Calculated properties

We ran PET-OMAD-S+D3(BJ) (machine-learned potential) on Al3AsSb2 (I-4m2) and found that its elastic tensor component C44 is 40.08 GPa, its Poisson's ratio (Voigt–Reuss–Hill average) is 0.285, its Vickers hardness (empirical model) is 4.567 GPa, its isotropic aggregate VP is 4.873 km s⁻¹, its S-wave velocity of the polycrystalline material is 2.672 km s⁻¹ and its Debye temperature from elastic constants is 299.0 K.
We ran MACE-MPA-0 (machine-learned potential) on ordered Mg₀.₅Zn₀.₅Lu (P4/mmm, #123) and found that its elastic tensor component C44 is 42.42 GPa, its Poisson's ratio (Voigt–Reuss–Hill average) is 0.272, its isotropic aggregate VP is 3.292 km s⁻¹, its S-wave velocity of the polycrystalline material is 1.843 km s⁻¹ and its Debye temperature from elastic constants is 212.7 K.
When MgSn2Se2Te (P3m1) is calculated with PET-OMAD-S (machine-learned potential), the elastic tensor component C44 is 33.97 GPa, the Poisson's ratio (Voigt–Reuss–Hill average) is 0.282, the isotropic aggregate VP is 3.765 km s⁻¹, the S-wave velocity of the polycrystalline material is 2.073 km s⁻¹ and the Debye temperature from elastic constants is 231.8 K.
When Pb5SSe3Te (R3m) is calculated with SevenNet-l3i5 (machine-learned potential), the elastic tensor component C44 is 32.78 GPa, the Poisson's ratio (Voigt–Reuss–Hill average) is 0.293, the isotropic aggregate VP is 3.065 km s⁻¹, the S-wave velocity of the polycrystalline material is 1.659 km s⁻¹ and the Debye temperature from elastic constants is 176.5 K.
When ordered AlP₀.₄As₀.₆ (I-4m2, #119) is calculated with GFN1-xTB (tight binding), the elastic tensor component C44 is 41.86 GPa, the Poisson's ratio (Voigt–Reuss–Hill average) is 0.301, the Vickers hardness (empirical model) is 4.761 GPa, the isotropic aggregate VP is 5.835 km s⁻¹, the S-wave velocity of the polycrystalline material is 3.114 km s⁻¹ and the Debye temperature from elastic constants is 372.3 K.
We ran PET-OMat-S (machine-learned potential) on Cu₄SnSb₁₀ (R3m, #160) and found that its elastic tensor component C44 is 13.66 GPa, its Poisson's ratio (Voigt–Reuss–Hill average) is 0.291, its isotropic aggregate VP is 3.164 km s⁻¹, its S-wave velocity of the polycrystalline material is 1.718 km s⁻¹ and its Debye temperature from elastic constants is 178.2 K.
We ran PET-OMat-S (machine-learned potential) on SrPdZn₄ (P-6m2, #187) and found that its elastic tensor component C44 is 29.79 GPa, its Poisson's ratio (Voigt–Reuss–Hill average) is 0.308, its isotropic aggregate VP is 3.934 km s⁻¹, its S-wave velocity of the polycrystalline material is 2.074 km s⁻¹ and its Debye temperature from elastic constants is 258.5 K.
We ran PET-OMat-S (machine-learned potential) on Pd₂CuAu (P4/mmm, #123) and found that its elastic tensor component C44 is 77.15 GPa, its Poisson's ratio (Voigt–Reuss–Hill average) is 0.397, its isotropic aggregate VP is 3.847 km s⁻¹, its S-wave velocity of the polycrystalline material is 1.591 km s⁻¹ and its Debye temperature from elastic constants is 216.9 K.
We ran SevenNet-l3i5 (machine-learned potential) on Sr₂NiCuSb₂ (P-6m2, #187) and found that its elastic tensor component C44 is 21.95 GPa, its Poisson's ratio (Voigt–Reuss–Hill average) is 0.312, its isotropic aggregate VP is 3.800 km s⁻¹, its S-wave velocity of the polycrystalline material is 1.988 km s⁻¹ and its Debye temperature from elastic constants is 223.9 K.
When MoCd₄ (Im-3m, #229) is calculated with DFT-PBEsol, the elastic tensor component C44 is 31.20 GPa, the highest spin moment of any atom is 1.624 Bohr magnetons, the Poisson's ratio (Voigt–Reuss–Hill average) is 0.326, the isotropic aggregate VP is 3.388 km s⁻¹, the S-wave velocity of the polycrystalline material is 1.722 km s⁻¹ and the Debye temperature from elastic constants is 194.5 K.
We ran PET-OMAD-S (machine-learned potential) on K2ZnSiS4 (I-4) and found that its elastic tensor component C44 is 15.34 GPa, its Poisson's ratio (Voigt–Reuss–Hill average) is 0.335, its isotropic aggregate VP is 4.304 km s⁻¹, its S-wave velocity of the polycrystalline material is 2.142 km s⁻¹ and its Debye temperature from elastic constants is 248.3 K.
We ran PET-OMat-S (machine-learned potential) on Mg₄AuIn (I422, #97) and found that its elastic tensor component C44 is 12.97 GPa and its Poisson's ratio (Voigt–Reuss–Hill average) is 0.395.